Al₂Co₂Ge in P3̄m1 | SevenNet-0 (machine-learned potential) | elastic modulus C44 49.20 GPa | Poisson's ratio from the Hill-averaged bulk and shear moduli 0.333 | longitudinal wave velocity of the polycrystalline aggregate 5.691 km/s | transverse sound velocity vt of the polycrystalline aggregate 2.846 km/s | Debye temperature (elastic) 399.7 K
Au₃Ag₃Pt₂ in Fmmm | LDA | heat of formation -0.02 eV/atom
Cu6InSn in P-6m2 | MACE-MPA-0 (machine-learned potential) | compression modulus 106 GPa
Ca₂BaPAs in P4mm | PBEsol (remark: without LO-TO splitting) | top zone-centre optical mode 322 cm-1